First-principles data

With DFT-HSE06, we obtain for a substitutional Sc atom in C (carbon) (Fd-3m) a distance from the Sc atom to its nearest neighbour, C (charge +1) of 1.82 Å, a displacement of the Sc atom from the lattice site (charge +1) of 0.47 Å, a distance from the Sc atom to its nearest neighbour, C (charge 0) of 1.84 Å, a displacement of the Sc atom from the lattice site (charge 0) of 0.40 Å, a distance from the Sc atom to its nearest neighbour, C (charge -1) of 1.86 Å and a displacement of the Sc atom from the lattice site (charge -1) of 0.10 Å.